Compound & Case & Theory & Remark & ⁶⁷Zn quadrupolar coupling constant C_Q [MHz] \\
\hline
amorphous InGaZnO4 of low density (5.53 g/cm³) & Zn atom (bonded to 5 O; 3.66 Å from the defect) at an O vacancy (charge +2; the missing O was bonded to 2 In and 1 Zn; nearest metals In at 2.2 Å, In at 2.4 Å, Zn at 2.6 Å, Zn at 3.7 Å and Zn at 3.7 Å) & LAK on r²SCAN geometries & such values missed their lab check; a learned potential made the glass; the sign means little, as η is near 1 & 11.6 \\
amorphous oxide of In and Zn in the atomic ratio 1:1 & Zn atom (bonded to 4 O; 3.34 Å from the defect) at interstitial H (charge -1; as H on metal; nearest metals Zn at 1.7 Å, In at 1.8 Å, Zn at 2.5 Å, In at 2.8 Å and Zn at 3.3 Å) & HSE06 on r²SCAN geometries & such values missed their lab check; a learned potential made the glass; usually not the lowest form at this charge & -18.7 \\
a-InGaZnO (In:Ga:Zn = 1:1:4) & Zn atom (bonded to 4 O; 2.80 Å from the defect) at interstitial H (charge +1; as a hydroxyl; nearest metals Zn at 2.4 Å, Zn at 2.4 Å, Zn at 2.5 Å, Zn at 2.7 Å and Zn at 2.8 Å) & LAK on r²SCAN geometries & such values missed their lab check; a learned potential made the glass & 23.2 \\
amorphous oxide of Ga and Zn in the atomic ratio 1:1 & Zn atom (bonded to 4 O at 1.89 to 2.12 Å), pristine structure from quench run 2 & HSE06 on r²SCAN geometries & such values missed their lab check; a learned potential made the glass & -18.0 \\